lead bismuth oxyiodide (Cmcm, #63) by GGA-PBE → crystallographic density Dx 8.10 g/cm^3, energy relative to the most stable decomposition products -50 meV atom⁻¹, cohesive energy 3.70 eV per atom
As (Pm-3m) by r²SCAN → crystallographic density Dx 6.28 g/cm^3, energy relative to the most stable decomposition products 166 meV atom⁻¹, cohesive energy 2.71 eV per atom, Fermi-level density of states 0.39 per eV per atom [lab value: As (R-3m): cohesive energy 302 kJ/mol (atomisation enthalpy); As (grey, R-3m): density 5.73 g/cm³ (293 K)]
terbium disulfide (P4/nmm, #129) by r2SCAN+rVV10 → crystallographic density Dx 6.27 g/cm^3, energy relative to the most stable decomposition products 65 meV atom⁻¹, Fermi-level density of states 0.14 per eV per atom
ZrMnRu2 (Fm-3m) by r²SCAN → crystallographic density Dx 9.32 g/cm^3, energy relative to the most stable decomposition products 50 meV atom⁻¹, cohesive energy 5.75 eV per atom, Fermi-level density of states 0.67 per eV per atom